Calculated properties

We ran PBEsol on Al2Ir (space group C2/m) and found that its ΔEf is -0.53 eV per atom.
We ran PBEsol on HfSTe (space group P-6m2, no. 187) (remark: doubtful: it includes the strain energy of another functional's geometry) and found that its ΔEf is -1.01 eV per atom.
When BeCdZn2Se4 (space group Pmm2, no. 25) is calculated with PBEsol, the ΔEf is -0.64 eV per atom.
When Ca4As2ClI (space group R-3m, no. 166) is calculated with PBEsol, the ΔEf is -1.59 eV per atom.
We ran HSE06 on Zr6N2O (space group P-31m) (remark: doubtful: it includes the strain energy of another functional's geometry) and found that its ΔEf is -1.49 eV per atom.
When LiCu2Si (space group Fm-3m) is calculated with HSE06, the ΔEf is -0.22 eV per atom.
We ran r²SCAN+D3(BJ)-ATM+SOC on BaCaAg2AsP (space group C2/m, no. 12) (remark: doubtful: it includes the strain energy of another functional's geometry) and found that its ΔEf is -0.90 eV per atom.
We ran PBEsol on TiNb3C2P2 (space group P3m1, no. 156) and found that its ΔEf is -0.98 eV per atom.
We ran LDA on TaNbFe (space group Imma, no. 74) (remark: doubtful: it includes the strain energy of another functional's geometry) and found that its ΔEf is 0.00 eV per atom.
When BiGaO2S (space group P4mm, no. 99) is calculated with rVV10, the ΔEf is -1.34 eV per atom.
When IrGaAl2 (space group Cmcm, no. 63) is calculated with HSE06, the ΔEf is -0.65 eV per atom.
When W2Pt (space group I4/mcm, no. 140) is calculated with LDA (remark: doubtful: it includes the strain energy of another functional's geometry), the ΔEf is 0.13 eV per atom.